PET-OMAD-S (machine-learned potential) gives a neutral Cu-on-Sb antisite (4-fold site) in SrCu2Sb2 [P4/nmm] (30-atom cell, from the pure elements) a formation energy of 0.68 eV.
PET-MAD-S 1.6 (machine-learned potential) predicts that the neutral nitrogen vacancy (V_N) in Ga₄P₃N [No. 215] (32-site supercell, all Δμ = 0 relative to the elemental phases) has a formation energy of 2.67 eV.
DFT-PBE gives the neutral aluminum vacancy (V_Al) (next to 1 As, 1 P and 2 Sb) in Al₅PAs₂Sb₂ [No. 8] (30-site supercell, all Δμ = 0 relative to the elemental phases) a formation energy of 2.88 eV.
r²SCAN+D3(BJ) predicts that the neutral titanium vacancy (V_Ti) (site 1 of 2) in HfZrTi₂O₈ [No. 8] (36-site supercell, all Δμ = 0 relative to the elemental phases) (remark: doubtful: it includes the strain energy of another functional's geometry) has a formation energy of 16.88 eV.